Computed values

Crystal  Symmetry  System  Method  Remark  Result
bare Cu(111) surface  -  Br atom (bonded to Ti, and to Cu of the surface; one of 2 alike) of intact adsorbed TiBr4, at a coverage of 1.14/nm²  r2SCAN ΔSCF on r2SCAN+rVV10 geometries  its lab check passed, but had no case like this  Br 3d5/2 XPS peak position on a Fermi-referenced binding-energy scale calibrated with one measured line 68.87 eV
amorphous SiO2 with 4.1 F per nm²  -  reaction F* + MoCl5 → Cl* + MoFCl4, 1.45 nm² cell  optB88-vdW//r2SCAN+rVV10  not checked against measurements; one patch of a glass that a learned potential made; the slab has a lower form  reaction energy before product desorption, relative to the separated reactants 0.05 eV; overall energy change of reaction from isolated reactants to isolated products 0.42 eV; energy cost of desorbing the volatile by-product 0.37 eV
interface between Si4O5N2 and Si(001)  -  Si dangling bond (backed by three Si, a model of the Pb1 centre) near the interface, 1.0 Å into the Si from interface 2, total charge 0, reaction: Si• + H2 → Si-H + H  r2SCAN meta-GGA  one path at one site in one model; the released atom ends up bonded, not free; the same calculation in HSE06 missed its lab check  formation energy of the initial state from the neutral dangling bond and gas-phase H2 0.37 eV; transition-state energy relative to the isolated neutral dangling bond and gas-phase H2 1.30 eV; FS energy referenced to the separated reactants, neutral dangling bond and gas-phase H2 0.80 eV; E(separated products) − E(separated reactants) 1.32 eV
beta-silicon nitride  No. 176  Pt_i, charge -1, spin 1/2, about C3h symmetry, nucleus: N with 3 Si at 1.73 to 1.74 Å, 5.99 Å from the atom with the most spin, mean of 6 alike  HSE06 hybrid DFT  this charge is never the stable one  isotropic ¹⁴N hfcc 0.77 MHz; dipolar hyperfine coupling T of ¹⁴N (A∥ = A_iso + 2T) 0.08 MHz; e²Qq/h (¹⁴N) -2.39 MHz; asymmetry parameter of the electric-field-gradient (EFG) tensor 0.08; Voronoi atomic spin population ρ 0.002 electrons; Np↑ − Np↓ in the atom's PAW sphere 0.001 electrons
clean Si(001)-2×1  -  band of the As-H stretch of AsH2 bonded to Si (the lower in wavenumber of 2 such; one mode per cell) at the reacting site after the step AsH3(g) → AsH2* + H* (at the two atoms of one dimer (bare Si and bare Ge)), 2.4 nm² cell  r2SCAN+rVV10  the product may have lower forms  average length of the bonds undergoing the stretching vibration 1.527 Å; k∥ (Cartesian, interatomic, along the bond) 16.1 eV/Å²
CHCHCCH* dissociation to CHCCHC* + H* at the (10-11) surface of ruthenium  -  -  rev-vdW-DF2  this method missed its lab check  Ea from the adsorbed reactant 0.49 eV
elementary step CH2CH* + O* → C2H2* + OH* on Mo(321)  -  -  r2SCAN+rVV10//rev-vdW-DF2  not checked against measurements  ΔE_rxn (species adsorbed separately) -0.17 eV
clean α-MoO3(010)  -  ligand transfer O* + Hacac → O-H* + acac*, which hands acac to a top Mo atom (originally bonded to 6 O), surface area of 1.29 nm² per cell  r2SCAN+rVV10  the slab may be too thin  difference in zero-point energy between the transition state and the adsorbed state (TS minus adsorbed) -0.08 eV; ZPE correction to ETS (referenced to separated reactants) -0.07 eV; ZPE contribution to the adsorption energy of the unreacted adsorbed state 0 eV; zero-point correction to ΔEr, infinitely separated reactants to product 0.00 eV
4H-SiC  P63mc  P on Si's site next to interstitial N, 4H polytype, charge 0, on the Si site with 4 C at 1.89 to 1.90 Å, atom: C with 1 N at 1.42 Å and 3 Si at 1.84 to 1.85 Å, 1.4 Å from the defect  PBEsol ΔSCF on r2SCAN geometries  such values missed their lab check  C 1s core-level shift relative to the same site in the perfect crystal 0.37 eV; ΔEB(C 1s) relative to the perfect-crystal C site average 0.39 eV
gas-phase dissociation GaCl2(NEtMe)⁻ → GaCl2 + NEtMe⁻  -  -  ωB97M-V//ωB97X-D3(BJ)  not checked against measurements  fragmentation energy at 0 K 3.73 eV
amorphous phase of In-Ga-Zn-O with 3:1:1 cation stoichiometry  -  Ga atom (bonded to 4 O at 1.80 to 1.86 Å), quenched sample no. 2, free of defects  r2SCAN with semicore states  such values missed their lab check; a learned potential made the glass  gallium-71 quadrupolar coupling C_Q 27.5 MHz
hydroxylated (0001) surface of α-Al2O3 with a bridging OH density of 15.3 nm⁻²  -  surface O atom (bonded to H and 2 Al, and to Al of the adsorbate; donating 2 H bonds to O; 0.2 Å above the adsorbate-free surface's top heavy atom) beside the adsorbed product of the step O-H* + AlMe3 → O-AlMe2* + CH4, at a coverage of 0.73/nm²  r2SCAN on r2SCAN+rVV10 geometries  the product may have lower forms  net Bader charge of the oxygen atom in the ground state -1.56 e; Bader charge of O with the core hole (hole charge included) -0.97 e
monoclinic HfO2  P21/c  Bi on Hf's site, net spin 1 μB at charge 0 and 0 μB at charge -1  HSE06 + one-dimensional multiphonon theory  one charge is never the lowest (negative U); the host also self-traps holes; other routes probably dominate; such values missed their lab check badly, and real capture can be far faster  direct multiphonon-emission cross section for valence-band hole capture at 300 K, q = -1 7.3e-20 cm²; direct multiphonon-emission cross section for valence-band hole capture at 150 K, q = -1 6.8e-20 cm²; direct multiphonon-emission cross section for valence-band hole capture at 450 K, q = -1 1.3e-19 cm²; direct multiphonon rate coefficient for hole capture at T = 300 K into the defect with initial charge q = -1 4.8e-13 cm³/s; activation energy of the hole capture cross section near 300 K for charge state -1 0.03 eV
O2 adsorbed on fluorinated rutile SnO2(110), with 4.7 terminal F and 4.7 bridging F per nm²  -  coverage 0.78 per nm², intact  r2SCAN+rVV10  the gap nearly closes, so it's sensitive to the cell and method  slab deformation energy 0.00 eV; adsorbate distortion energy 0.00 eV; adsorbate-slab interaction energy, excluding deformation energies -0.16 eV; nonlocal vdW term of the adsorption energy -0.09 eV; ΔZPE of adsorption 0.01 eV; highest-frequency harmonic mode of the adsorbate 1561 1/cm
gas-phase dissociation SnH2(thf) → SnH(thf) + H  -  thf: tetrahydrofuran  PBE0-D3(BJ)//ωB97X-D3(BJ)  not checked against measurements  ΔE_diss(0 K) 2.65 eV
gas-phase reaction RuBr3 + SiH4 → RuHBr2 + SiH3Br  -  -  ωB97M-V//PBE0-D3(BJ)  not checked against measurements; oxidative addition wasn't searched  ΔH‡ (298 K), one step, relative to separated reactants 3.6 kJ/mol; GTS − ΣG(separated reactants) at 298 K and 1 bar, one step 47 kJ/mol; GTS − ΣG(separated reactants) at 500 K and 1 bar, one step 77 kJ/mol; GTS − ΣG(separated reactants) at 700 K and 1 bar, one step 106 kJ/mol
cleavage of the Si–H bond in the silicon cluster model SiH(SiH3)2–H by HF in aqueous solution  -  explicit solvation by 3 further H2O, 1 mol dm⁻³ etchant, by an associative mechanism  ωB97M-V/SMD//B3LYP-D4  this method missed its lab check  Gibbs free energy of activation ΔG‡ at 25 °C for the greatest climb from the reactants or any previously reached minimum 85.8 kJ/mol; log10 of the pseudo-first-order Eyring rate constant per bond in s⁻¹ at 25 °C and 1 mol/L etchant -2.2; per-bond log_10(k_TST/L mol⁻¹ s⁻¹) at 25 °C in the dilute limit -2.2
clean (11-20) face of InN  -  reaction Si (adatom) + In (top layer) → Si (top layer) + In (adatom) (incorporation of an adatom), A = 1.40 nm² per surface cell  RPBE//r2SCAN+rVV10  not checked against measurements; includes a rearrangement of the surface  incorporation energy (negative if favorable) -2.97 eV
pair of neutral Be and Sr atoms in vacuum  -  lowest electronic state obtained, classical binary collision, repulsive part of the potential only, energy in the centre-of-mass frame  scalar-relativistic LDA  not checked against measurements  momentum-transfer cross section at 100 eV 2.38 Å²; momentum-transfer cross section at 300 eV 1.21 Å²; momentum-transfer cross section at 1000 eV 0.514 Å²; momentum-transfer cross section at 3000 eV 0.198 Å²
Ru(EtCp)2 adsorbed on bare AlN(10-10)  -  undissociated, 0.59 molecules/nm²  r2SCAN+rVV10  not checked against measurements; partly dissociated, with a bond stretched by over 18%  adsorption energy, negative when adsorption is favourable -1.57 eV
InGaZnO4 in the amorphous phase  -  O atom (bonded to 1 In, 1 Ga and 1 Zn at 1.83 to 2.18 Å), quenched sample no. 1, free of defects  r2SCAN meta-GGA  such values missed their lab check; a learned potential made the glass  ¹⁷O NMR quadrupolar coupling parameter C_Q 2.78 MHz; EFG tensor asymmetry 0.29
deprotonation of [Ru(NO3)(H2O)5]²⁺ in water to give [Ru(NO3)(OH)(H2O)4]⁺ and H⁺  -  ligand, in any protonation state: nitrate  LC-ωPBE-D3(BJ)/SMD//B3LYP-D4 with no outer waters and a literature proton hydration energy  the same calculation in ωB97M-V/SMD missed its lab check; the method's mean absolute error on like measurements is 4.1 log units; a structure keeps a stray imaginary mode  dissociation constant (pKa, 25 °C) -1.5
PtF adsorbed at the (011) face of PtSi with Si termination (axis convention b < a < c)  -  -  optB88-vdW//rev-vdW-DF2  the same calculation in rev-vdW-DF2 missed its lab check; some starts fell apart, so it may be short-lived  E_f [reference phases: Pt(s), HF(g), H2(g)] 0.24 eV
aqueous conversion of [Ni(C2H8N2)(OH)(H2O)3]⁺ (octahedral, triplet, ligand bound by 2 amine N) to [Ni(C2H8N2)(OH)(H2O)2]⁺ (square pyramidal, triplet, ligand bound by 2 amine N)  -  balanced by liquid water; ligand, in any protonation state: ethylenediamine  LC-ωPBE-D3(BJ)/SMD//B3LYP-D4 with no outer waters  not checked against measurements  ΔG° at 25 °C -0.4 kJ/mol
α-gallium oxide  -  Hf_Ga, charge state +1, free-carrier scattering neglected, directionally averaged  r2SCAN + T-matrix and Boltzmann transport  this method missed its lab check on dopants that give free carriers; the defect's scattering is probably a little low  defect concentration at which κ_latt(300 K) is 10% below its defect-free value 5.4e+19 cm^-3
reaction Ni(CO)* → Ni* + CO* on Ni/Si-terminated NiSi(111) precovered with 13.0 Si per nm²  -  in-plane cell area 1.16 nm²  harmonic transition-state theory on r2SCAN+rVV10//rev-vdW-DF2  the same calculation in rev-vdW-DF2 missed its lab check on clean surfaces' barriers; only an estimate, as no saddle converged  base-10 logarithm of the forward reaction rate constant in s⁻¹ at 200 °C -4.7; base-10 logarithm of the forward reaction rate constant in s⁻¹ at 300 °C -1.8; base-10 logarithm of the forward reaction rate constant in s⁻¹ at 400 °C 0.3; log₁₀(k_−1/s⁻¹), reverse step, per site with θ = 1 for each reacting adsorbate, T = 300 °C 8.8
pair of neutral Co and Tl atoms in vacuum  -  zero of energy at infinitely separated atoms, lowest electronic state obtained  scalar-relativistic ωB97M-V  not checked against measurements  two-body interaction energy at 0.8 Å separation 469.1 eV; two-body interaction energy at 0.9 Å separation 289.1 eV
the gas-phase dissociative ionization e⁻ + NO3 → NO2 + O⁺ + 2 e⁻  -  parent molecule: the neutral radical of the nitrato ligand  B2GP-PLYP-D3(BJ)//ωB97X-D3(BJ)  not checked against measurements  thermodynamic energy threshold E_thr at 0 K 15.53 eV
gallium phosphide (GaP)  -  Mo_i  r2SCAN with HSE06 band edges  a lower state may be missing  most positive stable charge 2 e; lowest stable net charge 0.00 e
amorphous oxide of In and Zn in the atomic ratio 1:3  -  12 O atoms (those within 4 Å of the defect) at an O vacancy (charge +2; the missing O was bonded to 2 In and 2 Zn; nearest metals In at 2.1 Å, Zn at 2.6 Å, Zn at 2.6 Å, In at 2.7 Å and Zn at 3.2 Å)  r2SCAN meta-GGA  not checked against measurements; a learned potential made the glass; includes a lasting rearrangement of the glass; without the cell's charged background, about 0.2 eV higher per unit of positive charge  average initial-state O 1s BE shift vs. the same atoms in the defect-free cell 0.12 eV
the reaction TiF4(g) + 3 SiCl4(g) + 6 H2(g) → TiSi2(s) + SiF4(g) + 12 HCl(g)  -  -  rev-vdW-DF2  this method missed its lab check, putting depositions too far uphill  electronic energy of reaction 7.94 eV; reaction free energy at 200 °C with each gas at 1 bar 5.72 eV; reaction free energy at 300 °C with each gas at 1 bar 5.25 eV; reaction free energy at 400 °C with each gas at 1 bar 4.78 eV
amorphous phase of In-Ga-Zn-O with 1:3:6 cation stoichiometry  -  Ga atom (bonded to 4 O; 2.21 Å from the defect) at interstitial H (charge -1; as H on metal; nearest metals Ga at 1.7 Å, Zn at 1.8 Å, Ga at 2.2 Å, Ga at 2.6 Å and In at 3.5 Å)  LAK on r2SCAN geometries  such values missed their lab check; a learned potential made the glass; usually not the lowest form at this charge  gallium-71 quadrupolar coupling C_Q 11.4 MHz